When an adlayer of CH on Mo(110) (1.12 nm² cell) is calculated with rev-vdW-DF2 (remark: at best metastable in rev-vdW-DF2; lies above a mixture of thinner and denser layers in rev-vdW-DF2), the work function Φ at 12.5 nm⁻² is 4.27 eV and the adsorbate Bader charge, averaged over the adlayer, at 12.5 adsorbates/nm² is -0.80 e. We ran RPBE//r²SCAN+rVV10 on Ru(0001) + 1.3 F/nm² (adsorbed on the bare surface) (surface area of 0.76 nm² per cell) (remark: r2SCAN+rVV10 missed its lab check on level shifts) and found that its φ is 4.97 eV and its ΔWF vs. unmodified surface is 0.17 eV.